{"compound": "Sn2P2Te5", "space_group": "P-3m1", "method": "rVV10", "arithmetic mean of the Voigt and Reuss shear moduli [GPa]": 25.12, "aggregate Young's modulus Y (VRH) [GPa]": 62.80, "C11 [GPa]": 80.53, "C12 [GPa]": 23.50, "C13 [GPa]": 30.65, "C33 [GPa]": 51.87}
{"compound": "CsBaN3O6", "space_group": "R3", "method": "MACE-MPA-0 (machine-learned potential)", "arithmetic mean of the Voigt and Reuss shear moduli [GPa]": 5.66, "aggregate Young's modulus Y (VRH) [GPa]": 15.49, "C11 [GPa]": 26.02, "C12 [GPa]": 12.97, "C13 [GPa]": 17.45, "C33 [GPa]": 33.16}